Computed values

Cs2K2CdP2 (R-3m), (11-20) surface, 14.4 Å film | HSE06 hybrid DFT | electron affinity: 1.89 eV
hexagonal MnSe (P63/mmc, #194) | r2SCAN meta-GGA (remark: not the ground state) | net magnetic moment: 2.22 μB per atom
triclinic CaGe2O5, Cr at the Ca position (Cr_Ca), substituted fraction x = 1/4 | OFR2 (remark: doubtful: it includes the strain energy of another functional's geometry) | substitution energy: 4.57 eV
rhombohedral VTi4C2N3 (R3m, #160), Pb at the Ti position (Pb_Ti) (site 1 of 4), substituted fraction x = 1/16 | optB88-vdW | density of states within about 0.4 eV of the Fermi level: 0.415 states/eV per atom
rhombohedral Zn5Mg2STe6 (R3m, #160), neutral missing Te atom (v_Te) (site 1 of 6), 42-atom host supercell, chemical potentials taken from the elemental phases | HSE06 hybrid DFT (remark: doubtful: it includes the strain energy of another functional's geometry) | formation energy: 3.06 eV
tetragonal YBaSe2F (P4/mmm, #123), neutral O interstitial (O_i), 30-atom host supercell, chemical potentials taken from the elemental phases | r2SCAN+D3(BJ) | formation energy: -1.46 eV
Mg4CuZn, (100) film, about 13 Å thick, with Cd for the outermost Mg | HSE06 hybrid DFT | calculated band gap: 0.00 eV
RuPtO4 (I41md), neutral Ru vacancy, 24-atom cell | DFT-LDA | density of states within about 0.4 eV of the Fermi level: 0.517 states/eV per atom
hexagonal AlPt3Y2 (P63/mmc, #194) | DFT (PBEsol) | elastic constant C33: 279.1 GPa | elastic constant C44: 45.12 GPa | Poisson's ratio (Hill average): 0.293
monoclinic YLa5As6 (C2/m, #12) | DFT (PBEsol) | elastic Debye temperature: 289.4 K
monoclinic BiAuO2 (P21/m, #11), (010) slab, 10.9 Å slab | HISS | calculated smallest direct gap: 2.862 eV
SnWS4, 2D sheet | HSEsol | work function: 6.27 eV
tetragonal VTi2CN2 (I4/mmm, #139), Mo at the vanadium position (Mo_V), substituted fraction x = 1/5 | DFT-LDA (remark: doubtful: it includes the strain energy of another functional's geometry) | substitution energy: 1.28 eV
Ti2Se3 (P21/m), neutral Ti interstitial, 30-atom cell, Se-rich | SevenNet-0 (machine-learned potential) | formation energy: 2.04 eV
α-V2O5 (Pmmn, #59), P at the O position (P_O) (1-fold site), substituted fraction x = 1/20 | r2SCAN meta-GGA | lattice constant a: 3.521 Å | lattice constant b: 12.17 Å | lattice constant c: 4.359 Å | mean distance from the doped site to its nearest neighbour: 1.511 Å | change in volume per atom: 4.669 %
hexagonal V3Ag2S6Te (P-62m, #189) | AM05 | density of states within about 0.4 eV of the Fermi level: 0.451 states/eV per atom
monoclinic Zr3HfC2N2 (C2/m, #12) | DFT (PBEsol) | volume: 12.2 Å³ per atom
tetragonal PdPt6Ru (P4/mmm, #123), neutral missing Pd atom (v_Pd), supercell of 32 atoms | r2SCAN meta-GGA | density of states within about 0.4 eV of the Fermi level: 1.371 states/eV per atom
monoclinic AlGaB2P4 (Cm, #8), (010) slab, 7.0 Å slab | r2SCAN meta-GGA | surface energy: 1.00 J/m²
tetragonal CrWNb2C2 (P4mm, #99), neutral antisite Nb on the W sublattice (Nb_W), 24-atom host supercell, chemical potentials taken from the elemental phases | DFT (PBEsol) | formation energy: -0.23 eV
tetragonal Cu3AgCo3 (I4mm, #107) | optB88-vdW | density of states within about 0.4 eV of the Fermi level: 0.828 states/eV per atom | spin polarisation near the Fermi level: -59.65 % | largest spin moment on one atom: 1.605 μB
monoclinic Y4N2Br5Cl (Cm, #8) | DFT (PBEsol) | mean electron effective mass: 1.22 electron masses
orthorhombic Mo3WC4 (Pmn21, #31), (100) slab, 5.8 Å slab | r2SCAN meta-GGA | density of states within about 0.2 eV of the Fermi level: 0.517 states/eV per atom
Ga5Ba, (10-10) thin film, around 8 angstroms thick, outermost gallium swapped out for aluminum | HSE06 hybrid DFT | calculated band gap: 0.00 eV
monoclinic Sc2MgBr6 (C2/m, #12), neutral missing Sc atom (v_Sc), 27-atom host supercell, chemical potentials taken from the elemental phases | r2SCAN+D3(BJ) | formation energy: 0.34 eV
rhombohedral CuNiBa2 (R3m, #160), (11-20) slab, 8.6 Å slab | DFT (PBEsol) | surface energy: 0.59 J/m²
trigonal In2Cu3 (P-3m1, #164), (0001) slab, 21.5 Å slab | r2SCAN+rVV10 | surface energy: 1.30 J/m²
rhombohedral Ga3PSb2 (R3, #146), neutral O interstitial (O_i), 24-atom host supercell, chemical potentials taken from the elemental phases | DFT (PBEsol) | formation energy: -2.02 eV
Sc2Pd3PtZn3 (Cm) | PET-OMat-S (machine-learned potential) | volume: 16.0 Å³ per atom
tetragonal Hf3Si2 (P4/mbm, #127), Ru at the Hf position (Ru_Hf) (4-fold site), substituted fraction x = 1/24 | MS0 (remark: doubtful: it includes the strain energy of another functional's geometry) | substitution energy: 0.23 eV
monoclinic HgCu2GeS3Se (Cm, #8), (010) slab, 7.8 Å slab | r2SCAN meta-GGA | electron affinity: 4.47 eV
ScAsTe, (010) thin film, approximately 8 Å thick, indexed in the ordered unit cell, with P on the outermost As sites | HSEsol | electron affinity: 4.25 eV